Calculated properties

Task: estimate the DD-PBE0 on HSE06 geometries result for B on Si's site next to Si on Hf's site in HfSiO4 [I41/amd] (charge -2, spin 1/2, about Cs symmetry, nucleus: Si with 3 O at 1.75 to 1.80 Å, part of the defect and with the most spin) (remark: the isotropic part lacks core polarization).
Answer: isotropic hyperfine constant a(²⁹Si) -2539 MHz and axial spin-dipolar term b of the ²⁹Si A-tensor (A∥ = a_iso + 2b) -50.2 MHz